Simulation summary

BaInAl in Pnma by DFT-r2SCAN → shear modulus G 28.6 GPa, Young's modulus 67.9 GPa, Poisson ratio 0.19, crystal density 5.17 g/cm3, inverse volume compressibility 35.7 GPa, universal anisotropy index A^U 0.56
Cs4Bi2MnCl12 in R-3m by r²SCAN+U+rVV10 → shear modulus G 10.3 GPa, Young's modulus 26.5 GPa, Poisson ratio 0.28, crystal density 4.01 g/cm3, inverse volume compressibility 20.3 GPa, universal anisotropy index A^U 0.00
Cs2TlPaS4 in P2/m by r²SCAN+rVV10 → shear modulus G 18.0 GPa, Young's modulus 45.8 GPa, Poisson ratio 0.27, crystal density 5.39 g/cm3, inverse volume compressibility 33.2 GPa, universal anisotropy index A^U 0.60
Mn2Ni in Pnma by DFT-r2SCAN → shear modulus G 58.1 GPa, Young's modulus 149 GPa, Poisson ratio 0.28, crystal density 7.21 g/cm3, inverse volume compressibility 114 GPa, universal anisotropy index A^U 1.1
FePtO2 in R-3m by r²SCAN+U → shear modulus G 78.4 GPa, Young's modulus 208 GPa, Poisson ratio 0.33, crystal density 10.1 g/cm3, inverse volume compressibility 186 GPa, universal anisotropy index A^U 1.2
Sr2Pd5In4 in Fmmm by DFT-r2SCAN → shear modulus G 25.9 GPa, Young's modulus 69.9 GPa, Poisson ratio 0.35, crystal density 7.74 g/cm3, inverse volume compressibility 73.1 GPa, universal anisotropy index A^U 0.69
PdAl2Cl8 in P21/c by r²SCAN+rVV10 → shear modulus G 4.8 GPa, Young's modulus 12.6 GPa, Poisson ratio 0.31, crystal density 2.51 g/cm3, inverse volume compressibility 10.4 GPa, universal anisotropy index A^U 2.6 [measured: density 2.35 g/cm³ (single crystal, measured density)]
Ca3Mn(SO4)2(OH)6·3H2O in P63/mmc by r²SCAN+U → shear modulus G 31.0 GPa, Young's modulus 78.8 GPa, Poisson ratio 0.27, crystal density 2.58 g/cm3, inverse volume compressibility 55.4 GPa, universal anisotropy index A^U 0.24 [measured: Ca3Mn(SO4)2(OH)6(H2O)3 (despujolsite, P-62c): density 2.54 g/cm³ (X-ray density from cell)]